Computed values

KLi2As (#59) by PBEsol → formation energy per atom -0.6 eV per atom
Na2MnNiO4 (#10), neutral Mn-on-Ni antisite defect (Mn_Ni), 32-atom cell, from the pure elements by PBEsol (remark: doubtful: two programs disagree under PBEsol) → formation energy E_f -2.0 eV
ZrMoO5 (C2/c) by PBEsol (remark: doubtful: it relaxed to a cell whose proportions differ from the given one's by over 8%) → B0 36 GPa
Ga7P2As5 (I-4m2), Sb substituting for As (site 3 of 3), 1 in 10 by HISS → computed largest energy gap near the Fermi level 1.890 eV, computed E_LUMO − E_HOMO 1.890 eV